Calculated properties

HISS predicts that tetragonal Sc$_4$HfCu (#123) has a calculated bandgap of 0.00 eV.

HSE06 gives tetragonal MgCdZn$_2$S$_4$ (#111) (+1% (001) biaxial strain) a calculated bandgap of 3.09 eV.

PET-OMat-S (machine-learned potential) predicts that Y2CoNiIn4 (Amm2) has a Voigt–Reuss–Hill shear modulus of 31.60 GPa, a Hill Young's modulus E$_H$ of 83.49 GPa, a highest Γ-point phonon frequency of the simulation cell of 193.3 1/cm, a mixing energy relative to YNiIn$_2$ and YCoIn$_2$ in the Cmcm structure of -1.397 meV/atom, a Poisson's ratio (Hill) of 0.321 and a polycrystalline longitudinal elastic wave velocity v$_l$ of 4.006 km/s.

SevenNet-l3i5 (machine-learned potential) gives orthorhombic PbGa$_2$S$_2$Se$_2$ (#66) (remark: without LO-TO splitting) a highest-frequency Γ mode without LO–TO splitting of 350 1/cm.